First-principles data

r2SCAN+D3(BJ) predicts that orthorhombic ZnIn2 (Cmmm, no. 65) has a heat of formation of 0.13 eV/atom. PBEsol predicts that AgAuGa2Te4 (P1) has a heat of formation of -0.13 eV/atom. vdW-DF-cx gives YRuP (P-62m) (remark: doubtful: it includes the strain energy of another functional's geometry) a heat of formation of -1.14 eV/atom. PBEsol gives hexagonal SrCuSn (P63/mmc, no. 194) a heat of formation of -0.40 eV/atom. HSE06 predicts that cubic Mn3AuN (Pm-3m, no. 221) (remark: not the ground state) has a heat of formation of -0.38 eV/atom. SCAN predicts that tetragonal CaPdAu6 (I4/mmm, no. 139) (remark: doubtful: it includes the strain energy of another functional's geometry) has a heat of formation of -0.34 eV/atom. r2SCAN gives tetragonal In3Ga2Al2Sb7 (I-4m2, no. 119) a heat of formation of -0.23 eV/atom. LDA gives tetragonal NaCl2F (P4/mmm, no. 123) a heat of formation of -1.49 eV/atom. AM05 gives Sr2GeS4 (P21/m) a heat of formation of -1.45 eV/atom. MACE-MPA-0 (machine-learned potential) predicts that cubic CaMgLa2 (Fm-3m, no. 225) has a heat of formation of 0.01 eV/atom. PET-OMAD-S+D3(BJ) (machine-learned potential) gives triclinic BiSb3S4Br4 (P1, no. 1) a heat of formation of -0.67 eV/atom. r2SCAN predicts that TiCu2Al (Fm-3m) has a heat of formation of -0.34 eV/atom.